Calculated properties

SevenNet-0 (machine-learned potential) run on ordered Sc0.25Al0.75N (space group P3m1, #156) finished: ΔE_f = -1.45 eV/atom
DFT-PBEsol run on Nb3VB4 (niobium vanadium boride) (space group Pm, #6) (remark: doubtful: it includes the strain energy of another functional's geometry) finished: ΔE_f = -0.82 eV/atom
DFT (LDA) run on Pb2ZrTiO6 (space group P4/mmm), started as Cmmm (remark: doubtful: it includes the strain energy of another functional's geometry) finished: ΔE_f = -2.66 eV/atom
r2SCAN+rVV10 run on WTe3O12 (space group Pmm2, #25) (remark: doubtful: it includes the strain energy of another functional's geometry) finished: ΔE_f = -1.08 eV/atom